crystal	system	functional	remark	maximum N recoil energy in the slab [eV]	maximum Ga recoil energy in the slab [eV]	maximum Cl recoil energy in the slab [eV]
GaN(0001) at an Cl coverage of 3/4 relative to the outermost Ga atoms	one impact of a neutral 35 eV Ar atom, perpendicular incidence, path 1.42 Å from Cl lying 1.8 Å above the top and 0.16 Å from Ga lying 0.1 Å below the top, slab temperature 0 K	r2SCAN molecular dynamics	the total energy wasn't well conserved; one trajectory, not a mean	1.98	5.65	7.59